[r2SCAN+rVV10] Sr₄Ba₂As₃F₂ (space group #139): average QTAIM charge of Ba = 1.26 e, average QTAIM charge of Sr = 1.40 e, average QTAIM charge of As = -2.10 e, average QTAIM charge of F = -0.91 e
[r2SCAN+rVV10] C₅H₅ClN₂ (space group #14): average QTAIM charge of C = 0.34 e, average QTAIM charge of H = 0.24 e, average QTAIM charge of N = -1.31 e, average QTAIM charge of Cl = -0.25 e